We ran HSE06 on r²SCAN geometries on a primary N recoil in AlN in P6$_3$mc (wurtzite structure, bonded to 4 Al, 192-atom cell at 0 K, kicked about 3° off [10-10], 59° from pointing at a bonded neighbour, on a line that passes 0.5 Å from the Al atom 3.6 Å ahead, one trajectory after a recoil of 15.7 eV) (remark: not checked against measurements) and found that its stored defect energy after relaxation is 9.17 eV.
When a primary Si recoil in Si$_3$N$_4$ (β-Si3N4 structure, bonded to 4 N, 182-atom cell at 0 K, kicked along [-0.23 -0.31 0.54 1], 41° from pointing at a bonded neighbour, on a line that passes 0.8 Å from the N atom 3.8 Å ahead, one trajectory after a recoil of 56.3 eV) is calculated with HSE06 on r²SCAN geometries (remark: not checked against measurements; run without spin, though a magnetic state lies lower), the stored defect energy after relaxation is 15.90 eV.